DFT results

At the PBEsol (partly with r2SCAN force constants) + T-matrix and Boltzmann transport level, an As_O center in corundum-type Ga2O3 (charge state +5, off-site As (interstitial–vacancy-like), free-carrier scattering neglected, defect concentration 1×10²⁰ cm⁻³) (remark: the same calculation in r2SCAN missed its lab check on dopants that give free carriers; the defect's scattering is probably a little low) shows a lattice thermal conductivity at 300 K (perpendicular to c) of 8.05 W/(m K) and a lattice thermal conductivity at 300 K (along c) of 9.15 W/(m K).
At the PBEsol (partly with r2SCAN force constants) + T-matrix and Boltzmann transport level, a Cl_C center in 4H-SiC (4H polytype, C(h) site, neutral charge state, 1 unpaired electron, defect concentration 1×10²⁰ cm⁻³, directionally averaged) (remark: the same calculation in r2SCAN missed its lab check; leaves out scattering by the defect's spin or reorientation; from a small supercell, whose images affect the defect strongly) shows a lattice thermal conductivity at 300 K (with only the defect's mass change) of 318 W/(m K) and a lattice thermal conductivity at 300 K (with only the defect's force-constant change) of 210 W/(m K).
At the PBEsol (partly with r2SCAN force constants) + T-matrix and Boltzmann transport level, a Ru_In center in cubic In2O3 (S6 In site, charge state +2, 3 unpaired electrons, phonon scattering by free carriers neglected, 1e20 cm⁻³ defects) (remark: the same calculation in r2SCAN missed its lab check on dopants that give free carriers; the defect's scattering is probably a little low; leaves out scattering by the defect's spin or reorientation; the change in the bonds probably reaches beyond the atoms calculated) shows a lattice thermal conductivity at 300 K (with only the defect's force-constant change) of 11.8 W/(m K).